Simulation summary

crystal & system & functional & remark & result \\
\hline
gallium(III) arsenide & As vacancy next to N on the As site, charge 0, spin 1/2, about C1 symmetry, nucleus: As with 4 Ga at 2.44 to 2.56 Å, 2.56 Å from the atom with the most spin & PBEsol on HSE06 geometries & this charge is never the stable one & local spin population from Voronoi analysis 0.070 electrons \\
gas-phase dissociative electron attachment e⁻ + HfEtCl → HfCl + C2H5⁻ & - & CCSD(T)//ωB97X-D3(BJ) & not checked against measurements; the spin-orbit correction may lower a closed shell slightly too much & 0 K thermochemical limit for the reaction 3.15 eV \\
monoclinic P21/c HfO₂ with 6.25% cation-site Mn doping and 3.12% of O sites vacant for charge compensation & cell and ions relaxed to zero stress, single Hf₃₀Mn₂O₆₂ SQS cell & HSE06 on r2SCAN+rVV10 geometries & not checked against measurements & highest occupied level relative to that of the polar Pca2_1 phase, aligned at the anions 0.22 eV; CBM position referenced to the CBM of the polar Pca21 phase, using anion alignment 0.00 eV \\
missing oxygen atom in amorphous In-Ga-Zn oxide with In, Ga and Zn in the atomic ratio 1:2:1 & 171-atom supercell, sample 1, EF at the CBM, referenced to ½O₂ & HSE06 (relaxed in HSE06) & a learned potential made the glass; not checked against measurements & defect formation energy at the lowest-energy site, q = +2 2.45 eV; defect formation energy at the lowest-energy site, q = 0 2.69 eV \\
Si dangling bond (backed by two O and one Si) with added F near the interface of SiO2 on Si(111) & 1.4 Å from interface 1 on the amorphous SiO₂ side & HSE06 hybrid DFT & one site in one model; the site was built around H, so may be tight; a lower structure may be missing; not checked against measurements & binding energy referenced to interstitial fluorine 7.5 Å inside the silicon (positive when bound, Fermi level at the silicon valence band edge) 2.85 eV; binding energy with respect to the fluorine interstitial 7.5 Å deep in the silicon (positive when bound) for a Fermi level in the middle of the silicon band gap 3.97 eV; binding energy relative to interstitial F at a depth of 7.5 Å in the Si (positive if bound) with the Fermi level at the Si conduction band minimum 4.02 eV \\
Si₀.₅Ge₀.₅(001)-(2×1) at the Si in-plane lattice parameter (ε = −2.0%), otherwise clean & reaction SiH3* → SiH2* + H* (decomposition of an adsorbed fragment; the group's H moves to a surface Si atom that is three or more bonds from its site, and its Si atom bonds to a surface Ge atom that is two bonds from its site) at the two atoms of one dimer (Si-SiH3 and Si-H), 2.36 nm² surface cell & transition-state theory on rev-vdW-DF2//r2SCAN+rVV10 & r2SCAN+rVV10 missed its lab check on barriers; a spin crossing wasn't calculated; a state with two lone dangling bonds may have a lower, spin-polarized form; a structure isn't fully relaxed; one random arrangement of the alloy; the reference surface relaxed to a lower form & log10(k/s⁻¹) at 400 °C 4.3; log10(k/s⁻¹) at 600 °C 6.2; log10(k/s⁻¹) at 800 °C 7.4; log10(k/s⁻¹) at 1000 °C 8.3 \\
gallium antimonide & Sn on the Sb site & DD-RSH-CAM & - & distance between Sn and its nearest neighbor Ga in the 0 charge state 2.59 Å; off-center distance of the Sn dopant, charge state 0 0.00 Å \\
low quartz (silicon dioxide) & C on the Si site next to C on the O site, charge +1, C1 symmetry, local vibrational mode: the 3rd highest of 3 & r2SCAN meta-GGA & its lab check passed, but had no case like this; may lie within the host's longitudinal optical band & ¹²C→¹³C isotope shift of the harmonic frequency with both defect C atoms substituted -19.6 cm^-1; harmonic wavenumber shift Δν for ¹⁸O-for-¹⁶O substitution at one oxygen atom 1.35 Å from the defect's carbon -25.7 cm^-1 \\
Si at the coincidence-type interphase boundary between (111)-oriented Cu and (0001)-oriented, Ta-terminated trigonal Ta₂N & on the most open Cu position, 1 solute per 0.72 nm², 13:9 surface-cell ratio, 13.9° in-plane rotation, Ta₂N under -1.2% and -1.2% strain & r2SCAN meta-GGA & not checked against measurements; an idealized interface, with no sites tried inside the Ta2N & segregation energy relative to a substitutional site in bulk Cu (negative = favorable segregation) -0.32 eV \\
gas-phase dissociative electron attachment e⁻ + TeCl(OMe) → Te(OMe)⁻ + Cl & - & PBE0-D3(BJ)//ωB97X-D3(BJ) & not checked against measurements & 0 K thermochemical limit for the reaction 0.93 eV \\
SiH4 adsorbed on Sc/Si-terminated ScSi(010) (axes c < a < b) & - & rev-vdW-DF2 & - & minimum bond length from adsorbed-species silicon to surface scandium 2.77 Å; minimum bond length from adsorbed-species hydrogen to surface scandium 1.98 Å; longest Si-H bond length in the adsorbate 1.71 Å \\
unsupported (100) nanosheet comprising 6 cationic layers of m-Hf₀.₅Zr₀.₅O₂ (P21/c) & alternating Hf/Zr layers, coverage of 2 NH₃ per 27 Å² surface cell on each side & PBEsol on r2SCAN+rVV10 geometries & not checked against measurements & specific surface energy (mean of both faces, relative to the crystal and free NH3 at 0 K) 0.3 J m⁻²; formation energy relative to monoclinic P21/c bulk and gas-phase NH₃ at 0 K 99.2 meV per cation; total-energy change on adsorption per NH₃ added to the pristine slab (negative if stabilizing) -1.155 eV \\
monolayer InSe on a polar monolayer of α-In2Se3-type Al2Te3 & 1×1 on 1×1 cells, the polar layer strained to fit, the polar layer's dipole away from InSe, which lies on its sixfold side & r2SCAN+rVV10 & not checked against measurements & interlayer adhesion energy 15.44 meV Å⁻²; spacing of the atomic planes bounding the van der Waals gap 3.320 Å; V(top vacuum) − V(bottom vacuum) -1.514 V; charge transfer in electrons from the polar layer to InSe 1.69 ×10¹² cm⁻² \\
bare copper(111) & AlCl3 adsorbed, 0.88 nm² supercell & RPBE//r2SCAN+rVV10 & not checked against measurements & E_ads of the molecule (negative = bound) -0.18 eV \\
V_S near the a-SiO₂/1L-MoS₂ interface & at a depth of 1.5 Å in single-layer MoS₂ from interface 1 & HSE06+D3(BJ) & one site in one model; one charge is only metastable; a nearby site is lower; a lower state of another sort isn't counted; includes a wider rearrangement of the stack; a broken-symmetry spin state; this method missed its lab check & trap energy above the valence band of 1L MoS₂, -1/-2 transition 2.13 eV \\
HNMe2 adsorbed on aminated monoclinic HfO2(001), with 3.8 bridging NH2 and 3.8 bridging OH per nm² & not dissociated, surface concentration 0.95E14 cm-2 & r2SCAN+rVV10 & the surface is metastable, as it has a lower form & min. d(N–Hf), adsorbate N to surface Hf 2.64 Å; min. d(H···O), H-bond with the adsorbed molecule's N-H as the donor 1.94 Å; largest change in C–N bond distance upon adsorption 0.018 Å; largest change in N–H bond distance upon adsorption 0.013 Å \\
bare m-ZrO₂(1̄11) surface & surface O atom (bonded to 2 Zr, and to C of the adsorbate; 0.1 Å above the adsorbate-free surface's top heavy atom) beside intact adsorbed hexafluoroacetylacetone (enol), at a coverage of 0.75/nm² & PBEsol ΔSCF on r2SCAN+rVV10 geometries & its lab check passed, but had no case like this; at best metastable, as a reacted form is lower & O 1s binding energy (referenced to the vacuum level of the adsorbate-free surface, calibrated to one measured line) 536.68 eV; XPS chemical shift of O 1s from the substrate component 1.34 eV \\
bare WC(0001), ending in W & reaction Hf(NMe2)4 → C8H23HfN4* + H* (by C-H scission; Hf(NMe2)4 = tetrakis(dimethylamido)hafnium), 0.88 nm² supercell & r2SCAN+rVV10 & this method missed its lab check on barriers; crowded by its periodic images & activation barrier relative to the adsorbed state 0.64 eV; transition-state energy relative to the separated reactants -3.35 eV \\
surface decomposition of RuF₂* to RuF* + F* on the Al termination of RuAl(100) & - & RPBE//rev-vdW-DF2 & the barrier may be too low, as DFT didn't follow the whole path; an earlier saddle may be higher & forward barrier Ea,fwd, referenced to the adsorbed reactant 0.09 eV \\
indium zinc oxide (amorphous, 1 In per 2 Zn) & O atom (bonded to 2 In and 2 Zn; 3.85 Å from the defect) at an O vacancy holding one H (charge -1; as H on metal; the missing O was bonded to 1 In and 2 Zn; nearest metals Zn at 1.8 Å, Zn at 2.0 Å, In at 2.2 Å, In at 3.2 Å and Zn at 3.3 Å) & r2SCAN meta-GGA & not checked against measurements; a learned potential made the glass; it may ionize in a larger cell; metals trap two of the electrons, and in HSE06 such forms are almost never as stable as charge +1; without the cell's charged background, about 0.2 eV higher per unit of positive charge; with the core hole its sign may differ & initial-state O 1s core-level binding energy shift relative to the O average in the defect-free film 0.47 eV; O 1s binding energy shift in the initial-state approximation, relative to the same atom without the defect 0.11 eV \\
a-Al₂O₃ (7.2 OH/nm²) & reaction nPrCOOH → C4H7O2* + H* (by O-H scission; nPrCOOH = butanoic acid), 1.11 nm² surface unit cell, gas-phase pressure of 10 Pa & transition-state theory on HSE06-D3(BJ)//r2SCAN+rVV10 & r2SCAN+rVV10 missed its lab check on sticking probabilities; one patch of a glass that a learned potential made; the slab has a lower form; with estimated vibrations & base-10 logarithm of the unimolecular rate constant from the adsorbed state in s⁻¹ at 250 °C 9.8 \\
polar Pca2₁ HfO₂ containing Sc on 6.25% of cation sites together with compensating O-site vacancies on 1.56% of O sites & (001) film, +2% biaxial strain, one Hf₃₀Sc₂O₆₃ SQS & r2SCAN+rVV10 & not checked against measurements & tr(ε^S)/3 (static, relative) 23.0; through-thickness static dielectric constant at fixed strain 23.5; direction-averaged optical permittivity 4.68; clamped static relative permittivity along a (long axis) 19.9; clamped static relative permittivity along b 25.6; static dielectric constant parallel to the polarization axis c at constant strain 23.5 \\
amorphous Si₃N₄ with surface densities of 4.3 NH₂ and 4.3 NH per nm² & reaction N-H* + MoO2Cl2 → N-MoO2Cl* + HCl at a full inhibitor layer of 1,2-ethanedithiol (bound by ethanedithiol + NH2* → C2H5S2* + NH3; 3.4 per nm²), 1.16 nm² surface unit cell, gas-phase pressure of 10 Pa & transition-state theory on r2SCAN+rVV10 & not checked against measurements; its edge-sharing tetrahedra may be unusually reactive; one patch of a glass that a learned potential made; the reference layer relaxed to a lower form; the slab has a lower form; with estimated vibrations & base-10 logarithm of the per-site net rate in s⁻¹ at 250 °C, assuming no competing reactions -7.5; base-10 logarithm of the per-site net rate in s⁻¹ at 400 °C, assuming no competing reactions -6.0; base-10 logarithm of the per-site net rate in s⁻¹ at 550 °C, assuming no competing reactions -5.0 \\
monoclinic ZrO₂, space group P21/c, with Sc on 12.5% and Nb on 12.5% of cation sites & cell and ions relaxed to zero stress, single Zr₂₄Sc₄Nb₄O₆₄ SQS cell & DFT-LDA & - & tr(ε^S)/3 (static, relative) 20.8; lowest principal clamped static permittivity ε^S 16.7; intermediate principal static dielectric constant (strain-clamped) 21.8; highest principal static k value at fixed strain 23.8 \\